compound, space group, case, method, result, measured
Sr2Ca2Sb2O, I4/mmm, -, "AMSET without the carriers' screening of phonons (r²SCAN's bands fitted to HSE06's, with spin-orbit coupling)", mobility of holes at 600 K by AMSET 18 cm²/(V s); peak power factor with holes at 600 K by AMSET 6.2 μW/(cm K²); Seebeck coefficient with 10¹⁹ holes per cm³ at 600 K by AMSET 335 μV/K; peak figure of merit with holes at 600 K for an assumed lattice 0.30; mobility of holes at 600 K by AMSET along the second-best axis 24 cm²/(V s); rate at which polar phonons scatter holes in the pure crystal at 600 K 222.0 per ps, -
Zn₂SiO₄ phase III, -, (310) surface, r²SCAN+rVV10, surface energy 1.06 J/m2, -
monoclinic MgMn₂P₂O₈, "P2₁/c, #14", (10-1) surface, r²SCAN+U, surface energy 0.72 J/m2, -
monoclinic MgCa₂Li₄Si₂N₆, "C2/m, #12", -, Boltzmann equation in r²SCAN, "share of the lattice thermal conductivity that is tunnelling between modes at 300 K by the Boltzmann equation in r2SCAN 7.00 %; ratio of the best direction's lattice thermal conductivity to the worst's at 300 K by the Boltzmann equation in r2SCAN 1.67; lattice thermal conductivity in its worst direction at 300 K by the Boltzmann equation in r2SCAN 5.95 W/(m K); mean width of the phonons, as a share of their frequency, in r2SCAN at 300 K 2.2 %; mean lattice thermal conductivity in r2SCAN at 300 K 7.4 W/(m K)", -
rhombohedral HgBiO₃, "R3, #146", -, r²SCAN, density 10.17 g/cm³; energy above competing phases 83 meV/atom; cohesive energy 2.99 eV/atom, -
Y11Ag4In9, Cmmm, -, r²SCAN, density 6.68 g/cm³; energy above competing phases 8 meV/atom; cohesive energy 3.82 eV/atom; states at Fermi level 0.59 per eV per atom, -
monoclinic ScBiO₄, "P2/c, #13", -, HSEsol, energy of formation -2.06 eV/atom, -
hexagonal ZrScN, "P-6m2, #187", -, linear response in r²SCAN, electron-phonon coupling λ 0.32, -
monoclinic WMgYLiO₆, "P2₁, #4", -, r²SCAN, net moment 0.00 μB/atom, -
hexagonal RhAlO₃, "P6₃/mmc, #194", -, Boltzmann equation in the hybrid HSE06, "share of the lattice thermal conductivity that is tunnelling between modes at 300 K by the Boltzmann equation in HSE06 0.28 %; ratio of the best direction's lattice thermal conductivity to the worst's at 300 K by the Boltzmann equation in HSE06 2.19; lattice thermal conductivity in its worst direction at 300 K by the Boltzmann equation in HSE06 50.88 W/(m K); mean width of the phonons, as a share of their frequency, in HSE06 at 300 K 0.5 %; mean lattice thermal conductivity at 300 K by the Boltzmann equation in HSE06 91.37 W/(m K)", -
tetragonal Al₂ZnGeN₄, "I-42m, #121", -, r²SCAN+rVV10, lattice thermal conductivity along a at 300 K by the Boltzmann equation in r2SCAN 85.95 W/(m K); lattice thermal conductivity along b at 300 K by the Boltzmann equation in r2SCAN 85.95 W/(m K); lattice thermal conductivity along c at 300 K by the Boltzmann equation in r2SCAN 76.51 W/(m K); free path beyond which half of the heat is carried at 300 K by the Boltzmann equation in r2SCAN 346.3 nm; mean lattice thermal conductivity with one isotope of each element at 300 K by the Boltzmann equation in r2SCAN 91.02 W/(m K); share of the heat-carrying phonons' scattering that is by four-phonon collisions at 300 K by the Boltzmann equation in r2SCAN 2.7 %, -
orthorhombic Co₃GdSi₂, "Imma, #74", -, r²SCAN, energy of formation -0.57 eV/atom, -
tetragonal CuHfSi₂, "P4/nmm, #129", -, "the bands' velocities (r²SCAN, with PBEsol's spin-orbit correction)", plasma energy in r2SCAN 4.48 eV, -
cubic TiO, -, -, PBEsol, energy of formation -2.44 eV/atom, "formation enthalpy -519 kJ/mol (cubic, 298 K)"
trigonal Ir₂LaO₆, "P-31m, #162", (10-11) surface, r²SCAN, surface energy 1.13 J/m2, -
orthorhombic BeY₂O₄, "Pnma, #62", -, r²SCAN+rVV10, net moment 0.00 μB/atom, -
Hf3Al3C, Fd-3m, (111) surface, r²SCAN, surface energy 1.84 J/m2, -
trigonal ordered In₀.₅Al₀.₅S, "P3m1, #156", -, vdW-DF-cx, net moment 0.00 μB/atom, -
hexagonal SnCu₂, "P6₃/mmc, #194", -, r²SCAN, width of the hyperbolic range of photon energy 0.00 eV; chroma C* 5; lightness L* 91; redness a* 1; yellowness b* 4; least plasma energy over polarisations 6.31 eV, -
orthorhombic ScLiSiO₄, "Pnma, #62", -, HSE06, calculated least direct gap 6.65 eV, -
Y4As3, R-3m, -, G0W0@r²SCAN, lifetime of electrons at 2 eV by G0W0 3.6 fs; inelastic mean free path of electrons at 2 eV by G0W0 1.4 nm; inelastic mean free path of electrons at 5 eV by G0W0 0.53 nm; lifetime of holes at 2 eV by G0W0 11.5 fs; inelastic mean free path of holes at 2 eV by G0W0 2.7 nm, -
monoclinic Mg₂Si₂As₃P, "C2, #5", -, r²SCAN, density 3.29 g/cm³; energy above competing phases 2 meV/atom; cohesive energy 3.54 eV/atom, -
BeGeAs2, I-42d, -, r²SCAN+rVV10, density 4.90 g/cm³; energy above competing phases -65 meV/atom; cohesive energy 3.76 eV/atom, -
rhombohedral Hf₇Ca₂O₁₆, "R-3, #148", -, HSE06, calculated band gap 6.00 eV, -